First-principles data

## amorphous indium gallium zinc oxide with an atomic ratio of In:Ga:Zn = 2:1:3, Zn atom (bonded to 4 O; 2.99 Å from the defect) at interstitial H (charge +1; as a hydroxyl; nearest metals Zn at 2.3 Å, In at 2.3 Å, Zn at 2.4 Å, Ga at 2.7 Å and Zn at 3.0 Å)
r²SCAN results
remark: not checked against measurements; a learned potential made the glass; without the cell's charged background, about 0.2 eV higher per unit of positive charge; with the core hole its sign may differ
initial-state contribution to the Zn 1s binding energy shift from the average over Zn atoms in the defect-free film: 0.15 eV
initial-state contribution to the Zn 1s binding energy shift, referenced to the same atom with no defect present: 0.10 eV

## gas-phase dissociation InMe2Ph⁻ → InMe2 + Ph⁻
ωB97M-V//ωB97X-D3(BJ) results
remark: not checked against measurements
D(0 K): 2.54 eV

## amorphous indium gallium zinc oxide with an atomic ratio of In:Ga:Zn = 1:2:1, In atom (neighbours O at 2.05, 2.15, 2.16, 2.17, 2.31 and 2.42 Å; nearest metal Zn at 3.13 Å; 4.06 Å from the defect) at an O vacancy (charge +1; the missing O was bonded to 3 Ga; nearest metals Ga at 1.8 Å, Ga at 1.8 Å, Ga at 2.4 Å, Ga at 3.3 Å and Zn at 3.4 Å)
r²SCAN results
remark: not checked against measurements; a learned potential made the glass; this method's Ga and In couplings were 30 to 70% too small in two measured radicals; the isotropic part lacks core polarization; this form is never the stable one in HSE06
A_iso(¹¹⁵In): 18.5 MHz
¹¹⁵In hyperfine coupling tensor principal component (smallest in magnitude): 17.2 MHz
intermediate-magnitude principal value of the ¹¹⁵In hyperfine tensor: 17.9 MHz
principal value of A(¹¹⁵In) with the largest magnitude: 20.3 MHz

## amorphous indium gallium zinc oxide with an atomic ratio of In:Ga:Zn = 4:1:1, O atom (bonded to 4 In; 3.04 Å from the defect) at an O vacancy holding one H (charge +1; as H on metal; the missing O was bonded to 2 In, 1 Ga and 1 Zn; nearest metals In at 2.1 Å, Ga at 2.1 Å, In at 2.2 Å, Zn at 2.4 Å and Zn at 3.4 Å)
LAK on r2SCAN geometries results
remark: such values missed their lab check; a learned potential made the glass
¹⁷O quadrupole coupling constant (C_Q): 2.31 MHz

## beta-gallium oxide, O-site As, charge 0, spin 1/2, on the O site with 3 Ga at a mean 1.91 Å, about Cs symmetry, nucleus: O with 3 Ga at 1.86 to 1.95 Å, 2.81 Å from the atom with the most spin, mean of 2 alike
r2SCAN on HSE06 geometries results
remark: this charge is never the stable one; in a test radical the isotropic part was over 25% off the all-electron value
Fermi contact hyperfine coupling a_iso of ¹⁷O: -44.8 MHz
¹⁷O axial hyperfine parameter b with A∥ = a + 2b: -10.5 MHz

## otherwise H-capped (000-1) surface of the 4H polytype of SiC, reaction H(g) + SiH2Cl* → SiH2* + HCl(g) (abstraction by a radical) at a surface C atom, a neighbouring C bears H, 0.98 nm² cell
r2SCAN+rVV10 results
remark: this method missed its lab check on barriers
activation energy from the adsorbed state: 0.52 eV
ETS relative to the separated reactants: 0.43 eV
reverse activation barrier Ea,r with respect to the adsorbed products: 0.40 eV
maximum rise in energy from any state to a later one on the full reaction and desorption profile: 0.52 eV

## Tc–Hg pair (neutral atoms, isolated), lowest electronic state found, relative to the separate atoms
scalar-relativistic ωB97M-V results
remark: not checked against measurements
interatomic potential at 1.5 Å: 34.77 eV
interatomic potential at 1.6 Å: 23.97 eV
interatomic potential at 1.8 Å: 10.89 eV
interatomic potential at 2 Å: 4.714 eV
interatomic potential at 2.2 Å: 1.945 eV
interatomic potential at 2.4 Å: 0.651 eV

## amorphous InGaZnO₄ generated with a cooling rate of 270 K/ps, In atom (bonded to 5 O; to 6 O without the defect; 2.64 Å from the defect) at an O vacancy (charge +2; the missing O was bonded to 2 In and 1 Zn; nearest metals Zn at 2.0 Å, In at 2.0 Å, In at 2.6 Å, Ga at 3.1 Å and Ga at 3.2 Å)
LAK on r2SCAN geometries results
remark: such values missed their lab check, which had only other elements; a learned potential made the glass
¹¹⁵In quadrupolar coupling constant C_Q: 173 MHz

## gas-phase dissociation Mo(NtBu)2(NH2) → Mo(NtBu)(NH2) + NtBu
r2SCAN-D4//ωB97X-D3(BJ) results
remark: not checked against measurements
bond dissociation energy (BDE) at 0 K: 4.71 eV

## SrIn4 (space group C2/m), r2SCAN structure, axes b < c < a
r2SCAN + Boltzmann transport with a constant mean free path results
remark: not checked against measurements
relative resistivity change in a transverse magnetic field (orbital effect, averaged over three axes, B times mean free path of 100 T nm): 4.5 %
relative resistivity change in a transverse magnetic field (orbital effect, averaged over three axes, B times mean free path of 1000 T nm): 97 %
longitudinal orbital magnetoresistance Δρ/ρ at Bℓ = 100 T nm, averaged over three axes: 2.2 %
longitudinal orbital magnetoresistance Δρ/ρ at Bℓ = 1000 T nm, averaged over three axes: 38 %

## pre-reactive complex for Al(CH₃)₃ + Si(OH)₂(OSiH₃)₂ → Al(OSi(OH)(OSiH₃)₂)(CH₃)₂ + CH₄ (gas phase), singlet; second reactant: a molecular model of a geminal silanol; surface modeled: silica
r2SCAN-D4//ωB97X-D3(BJ) results
remark: not checked against measurements
relative enthalpy ΔH at 298 K (isolated reactants taken as zero): -80.7 kJ/mol

## surface reaction PF(ads) → F(ads) + P(ads) on Al-terminated RuAl(100)
optB88-vdW//rev-vdW-DF2 results
remark: the same calculation in rev-vdW-DF2 missed its lab check; no saddle, as the path falls straight to the products
forward barrier on the proposed reaction coordinate, measured from the adsorbed reactant: 0.16 eV